DFT results

hydroxylated α-Al2O3 (0001) facet with bridge-bonded OH at a surface concentration of 15.3/nm², S atom (in a molecule with no bond to the surface; bonded to H and C; accepting an H bond from O, donating an H bond to O) of intact adsorbed HexSH, surface coverage 0.73 nm⁻² by r²SCAN on r²SCAN+rVV10 geometries => ground-state QTAIM charge of S -0.11 e, final-state Bader charge of S, including the core-hole charge -0.08 e, increase in the adsorbate's Bader electron population with the core hole (an overestimate of the charge transfer) 0.12